Simulation summary

With r2SCAN, we obtain for VPd2 (space group Immm) a states at the Fermi level of 0.63 per eV per atom.
Calculations on Y2IrPdGa4 (space group Amm2) with r2SCAN yield a states at the Fermi level of 0.48 per eV per atom.
With r2SCAN, we obtain for La12Fe6Bi (space group Im-3) a states at the Fermi level of 0.82 per eV per atom.
Calculations on VMnGa2 (space group P4/mmm) with r2SCAN yield a states at the Fermi level of 0.35 per eV per atom.
With r2SCAN+U+rVV10, we obtain for NaFe2I8 (space group C2/m) a states at the Fermi level of 0.32 per eV per atom.
With r2SCAN, we obtain for HfMn4B2 (space group Cmmm) a states at the Fermi level of 0.39 per eV per atom.
Calculations on Ti3P-type Ta3Si with r2SCAN yield a states at the Fermi level of 0.49 per eV per atom.
With r2SCAN, we obtain for Ca2Pd3Ge (space group R-3m) a states at the Fermi level of 0.27 per eV per atom.